Ni2 Ti3 Zr2 (C2/m, #12), (110) facet, 14.3 Å film by DFT-LDA → electronic DOS in a window of about ±0.2 eV centered on the Fermi energy 1.312 states/eV per atom
Al1 As1 Ga1 N1 (Pmn21, #31) by r²SCAN → unit-cell parameter a 3.513 Å, lattice parameter b 7.302 Å, c-axis lattice parameter 4.865 Å, ρ 4.940 g/cm³, mean nearest-neighbour (NN) spacing 2.052 Å, shortest interatomic contact 1.924 Å
Br3 Ca3 Sb1 (Pm-3m, #221) by DFT-LDA → atomic volume 30 Å3/atom
Ni6CoPt (P-6m2) by HSE (remark: doubtful: the cell isn't fully relaxed) → electronic DOS in a window of about ±0.4 eV centered on the Fermi energy 0.375 states/eV per atom, electron spin polarization in an energy window around E_F -42.41 %, maximum local spin moment 2.365 Bohr magnetons
Ag1 Au3 Sn1 (Cm, #8) by PET-OMat-S (machine-learned potential) → B_0 95 GPa
O6 Ti2 V1 (Pnnm, #58), (010) facet, 9.9 Å film by HSE → mean nearest-neighbour (NN) spacing 1.790 Å, vertical distance between the film's topmost and bottommost nuclei 9.163 Å, shortest interatomic contact 1.642 Å
Ge1 Mg1 Ta1 (P4/nmm, #129), (001) facet, 14.0 Å film by r²SCAN → mean nearest-neighbour (NN) spacing 2.764 Å, vertical distance between the film's topmost and bottommost nuclei 11.64 Å, shortest interatomic contact 2.737 Å
Hf1 O6 V2 (C2/m, #12), (110) facet, 9.7 Å film by r²SCAN → computed bandgap energy 0.9 eV
Au1 In1 Mg2 (P4/mmm, #123) by BLYP → electronic DOS in a window of about ±0.4 eV centered on the Fermi energy 0.352 states/eV per atom
Lu2 O6 Sc1 Y1 (R3, #146), neutral vacant Lu site (site 1 of 2), 30-atom cell, from the pure elements by HSE (remark: doubtful: it includes the strain energy of another functional's geometry) → defect formation enthalpy ΔH_f 14.3 eV
S10 Sn3 Ti2 (P-3m1, #164) by mBEEF → computed largest spacing between adjacent energy levels near the Fermi level 0.685 eV, computed energy separation between the highest filled and lowest empty states 0.685 eV
monoclinic Ag2CO3 by HSE → computed largest spacing between adjacent energy levels near the Fermi level 2.051 eV, computed energy separation between the highest filled and lowest empty states 2.051 eV [expt.: band gap = 2.5 eV (monoclinic)]
Ta6GaSb (Pm-3), neutral Sb-on-Ta antisite, 32-atom cell, from the pure elements by r²SCAN+SOC (remark: doubtful: it includes the strain energy of another functional's geometry) → defect formation enthalpy ΔH_f 0.9 eV
Fr2 H6 Pd1 (Fm-3m, #225), (110) facet, 9.6 Å film by MS1 → computed smallest valence-to-conduction band gap at the same k-point 3.984 eV
Ge2SeTe (Pmc21) by DFT-LDA → electron band mass 0.24 m_0
Ca4 Pd1 Pt2 (R-3m, #166), (0001) facet, 7.9 Å film by r²SCAN → computed bandgap energy 0.0 eV
ikunolite (Bi4S3) (R-3m, #166), Te-on-S substitution (6-fold site), 1 in 12 by OFR2 → electronic DOS in a window of about ±0.4 eV centered on the Fermi energy 0.193 states/eV per atom
Cu3 In1 Se4 (I-42m, #121), (100) facet, 5.6 Å film by r²SCAN → mean nearest-neighbour (NN) spacing 2.331 Å, vertical distance between the film's topmost and bottommost nuclei 5.274 Å, shortest interatomic contact 2.248 Å
Br1 O1 Sc1 (Pmmn, #59), 2D sheet, 2 layers by DFT-LDA → directional harmonic mean hole mass ⟨1/m_h*⟩⁻¹ 1.121 m_0
Nb2 Ru3 (I4/mmm, #139) by r²SCAN → atomic volume 16 Å3/atom
CsSnFBr2 (P21/m), (010) surface, 10.9 Å film by r²SCAN+D3(BJ)+SOC → CBM depth below vacuum 2.6 eV
Cu4 Pd1 Sb1 (F-43m, #216), neutral Pd antisite on the Sb site, 24-atom cell, from the pure elements by rev-vdW-DF2 (remark: doubtful: it includes the strain energy of another functional's geometry) → defect formation enthalpy ΔH_f -0.5 eV
Al2 As1 In1 Sb2 (Imm2, #44), (100) facet, 10.8 Å film by HSE → ionisation energy 5.4 eV
Hg1 Se2 Zn1 (Cm, #8), (010) facet, 4.1 Å film by SG4 → computed bandgap energy 1.7 eV